DFT results

r²SCAN gives a neutral vacant Hf site (Va_{Hf}) (site 1 of 2) in hexagonal Pd3Pt3Hf2 (P6_3/mmc) (32-atom simulation cell) a N(E) within ~0.4 eV of EF of 0.468 states/eV per atom.
HLE16 predicts that Cd substituting for Lu in fergusonite LuNbO4 (C2/c) (1 in 4) has a total magnetic moment per cell of 1.004 μB and a maximum atom-resolved spin moment of 0.099 μB.
DFT-LDA predicts that a tetragonal WNb2(001) slab (I4/mmm) (14.6 Å thick layer) has a N(E) within ~0.2 eV of EF of 1.113 states/eV per atom.
r²SCAN predicts that an orthorhombic AuPd2Zr2(001) slab (Cmcm) (4.9 Å thick layer) has a theoretical Eg of 0.00 eV.